Simulation summary

* Mg3Zn2CdO6 in Pm: HSE06@PBE calculated band gap 2.79 eV